First-principles data

Compound & System & Method & Remark & net number of unpaired spins at a separation of 0.7 Å \\
\hline
isolated neutral La–Pb atom pair & lowest electronic state found, spin-unrestricted & scalar-relativistic CCSD(T) & unlike r2SCAN's & 3 \\